a-In–Ga–Zn–O with cation ratio In:Ga:Zn = 3:1:1, O atom (bonded to 3 In and 1 Ga at 1.90 to 2.36 Å), defect-free, quenched sample 4; LAK on r2SCAN geometries (remark: such values missed their lab check; a learned potential made the glass); ¹⁷O quadrupolar coupling constant C_Q -2.05 MHz
amorphous InGaZnO4 (a-InGaZnO4), O atom (bonded to 1 In and 2 Ga at 1.84 to 2.12 Å), defect-free, quenched sample 8; HSE06 on r2SCAN geometries (remark: such values missed their lab check; a learned potential made the glass); ¹⁷O quadrupolar coupling constant C_Q -4.09 MHz
amorphous In-Ga-Zn oxide (In:Ga:Zn = 3:1:2), O atom (bonded to 3 In at 2.04 to 2.08 Å), defect-free, quenched sample 3; LAK on r2SCAN geometries (remark: such values missed their lab check; a learned potential made the glass); ¹⁷O quadrupolar coupling constant C_Q 3.63 MHz
a-In–Ga–Zn–O with cation ratio In:Ga:Zn = 5:1:3, O atom (bonded to 2 In and 1 Ga; to 2 In, 1 Ga and 1 Zn without the defect; 3.97 Å from the defect) at interstitial H (charge -1; as H on metal; nearest metals In at 1.9 Å, In at 2.1 Å, Ga at 2.2 Å, Zn at 3.0 Å and Zn at 3.1 Å); HSE06 on r2SCAN geometries (remark: such values missed their lab check; a learned potential made the glass; usually not the lowest form at this charge); ¹⁷O quadrupolar coupling constant C_Q 4.47 MHz
a-In–Ga–Zn–O with cation ratio In:Ga:Zn = 10:1:1, O atom (bonded to 3 In and 1 Zn; 3.81 Å from the defect) at interstitial H (charge -1; as a hydroxyl; nearest metals In at 2.4 Å, In at 2.5 Å, In at 2.6 Å, In at 2.9 Å and In at 3.1 Å); LAK on r2SCAN geometries (remark: such values missed their lab check; a learned potential made the glass; it may ionize in a larger cell; metals trap two of the electrons, and in HSE06 such forms are almost never as stable as charge +1); ¹⁷O quadrupolar coupling constant C_Q 1.27 MHz
a-In–Ga–Zn–O with cation ratio In:Ga:Zn = 1:3:2, O atom (bonded to 1 In, 2 Ga and 1 Zn; 2.87 Å from the defect) at an O vacancy holding one H (charge -1; as H on metal; the missing O was bonded to 3 Ga and 1 Zn; nearest metals Ga at 2.0 Å, Ga at 2.2 Å, Ga at 2.4 Å, Zn at 2.4 Å and Ga at 3.0 Å); LAK on r2SCAN geometries (remark: such values missed their lab check; a learned potential made the glass; it may ionize in a larger cell; metals trap two of the electrons, and in HSE06 such forms are almost never as stable as charge +1; includes a lasting rearrangement of the glass); ¹⁷O quadrupolar coupling constant C_Q 3.10 MHz
amorphous In-Ga-Zn oxide (In:Ga:Zn = 1:1:4), O atom (bonded to 1 In and 3 Zn; 2.69 Å from the defect) at interstitial H (charge -1; as H on metal; nearest metals Zn at 1.7 Å, In at 1.9 Å, Zn at 2.5 Å, In at 2.9 Å and Zn at 3.2 Å); DFT-r2SCAN (remark: such values missed their lab check; a learned potential made the glass; usually not the lowest form at this charge); ¹⁷O quadrupolar coupling constant C_Q 3.21 MHz; quadrupolar asymmetry 0.18
a-In–Ga–Zn–O with cation ratio In:Ga:Zn = 1:3:6, O atom (neighbours Zn at 1.91 Å (which has 3 O), Zn at 2.00 Å (5 O), Zn at 2.01 Å (3 O), Zn at 2.14 Å (4 O); 2.72 Å from the defect) at an O vacancy holding two H (charge 0; as two H on metals; the missing O was bonded to 1 In, 1 Ga and 2 Zn; nearest metals Ga at 1.8 Å, Zn at 1.8 Å, Zn at 2.5 Å, In at 2.9 Å and Zn at 3.5 Å); LAK on r2SCAN geometries (remark: such values missed their lab check; a learned potential made the glass; includes a lasting rearrangement of the glass); ¹⁷O quadrupolar coupling constant C_Q -2.79 MHz; quadrupolar asymmetry 0.33
amorphous In-Zn oxide (In:Zn = 1:3), O atom (bonded to 1 In and 3 Zn; 3.59 Å from the defect) at interstitial H (charge -1; as H on metal; nearest metals Zn at 1.7 Å, Zn at 1.7 Å, Zn at 2.6 Å, In at 3.0 Å and Zn at 3.1 Å); HSE06 on r2SCAN geometries (remark: such values missed their lab check; a learned potential made the glass; usually not the lowest form at this charge; includes a lasting rearrangement of the glass); ¹⁷O quadrupolar coupling constant C_Q -3.25 MHz
a-In–Ga–Zn–O with cation ratio In:Ga:Zn = 5:1:6, O atom (bonded to 3 In and 1 Zn at 1.98 to 2.35 Å), defect-free, quenched sample 2; r2SCAN with semicore states (remark: such values missed their lab check; a learned potential made the glass); ¹⁷O quadrupolar coupling constant C_Q -3.51 MHz
amorphous ternary oxide containing indium and gallium in a mole ratio of 3 to 1, O atom (bonded to 2 In and 2 Ga; to 1 In and 2 Ga without the defect; 2.66 Å from the defect) at an O vacancy holding two H (charge 0; as two H on metals; the missing O was bonded to 1 In and 2 Ga; nearest metals Ga at 1.9 Å, Ga at 2.0 Å, In at 2.3 Å, In at 3.2 Å and Ga at 3.2 Å); HSE06 on r2SCAN geometries (remark: such values missed their lab check; a learned potential made the glass); ¹⁷O quadrupolar coupling constant C_Q -2.38 MHz
amorphous In2O3 (a-In2O3), O atom (of a hydroxyl; neighbours In at 2.23 Å (which has 6 O), In at 2.26 Å (6 O), In at 2.29 Å (6 O); H at 0.973 Å; 0.97 Å from the defect) at interstitial H (charge -1; as a hydroxyl; nearest metals In at 2.7 Å, In at 2.9 Å, In at 2.9 Å, In at 3.0 Å and In at 3.2 Å); DFT-r2SCAN (remark: such values missed their lab check; a learned potential made the glass; the structure isn't a minimum in HSE06; it may ionize in a larger cell; metals trap two of the electrons, and in HSE06 such forms are almost never as stable as charge +1; includes a lasting rearrangement of the glass); ¹⁷O quadrupolar coupling constant C_Q -5.67 MHz; quadrupolar asymmetry 0.05
amorphous In-Ga oxide (In:Ga = 2:1), O atom (bonded to 4 In; 2.66 Å from the defect) at interstitial H (charge -1; as a hydroxyl; nearest metals In at 2.4 Å, In at 2.6 Å, In at 2.7 Å, In at 2.8 Å and Ga at 3.1 Å); HSE06 on r2SCAN geometries (remark: such values missed their lab check; a learned potential made the glass; metals trap two of the electrons, and in HSE06 such forms are almost never as stable as charge +1; the sign means little, as η is near 1); ¹⁷O quadrupolar coupling constant C_Q 2.74 MHz
a-In–Ga–Zn–O with cation ratio In:Ga:Zn = 4:2:3, O atom (bonded to 3 In and 1 Ga; 3.04 Å from the defect) at interstitial H (charge -1; as a hydroxyl; nearest metals In at 2.3 Å, In at 2.5 Å, Zn at 2.5 Å, In at 2.6 Å and In at 2.8 Å); LAK on r2SCAN geometries (remark: such values missed their lab check; a learned potential made the glass; metals trap two of the electrons, and in HSE06 such forms are almost never as stable as charge +1); ¹⁷O quadrupolar coupling constant C_Q -1.74 MHz
a-In–Ga–Zn–O with cation ratio In:Ga:Zn = 2:2:1, O atom (bonded to 3 In and 1 Ga; 3.00 Å from the defect) at interstitial H (charge +1; as a hydroxyl; nearest metals In at 2.5 Å, In at 2.7 Å, In at 2.7 Å, In at 2.7 Å and Zn at 2.7 Å); HSE06 on r2SCAN geometries (remark: such values missed their lab check; a learned potential made the glass; includes a lasting rearrangement of the glass); ¹⁷O quadrupolar coupling constant C_Q -0.60 MHz
amorphous In-Ga-Zn oxide (In:Ga:Zn = 2:1:1), O atom (bonded to 1 In, 1 Ga and 1 Zn at 1.79 to 2.10 Å), defect-free, quenched sample 7; HSE06 on r2SCAN geometries (remark: such values missed their lab check; a learned potential made the glass); ¹⁷O quadrupolar coupling constant C_Q 5.51 MHz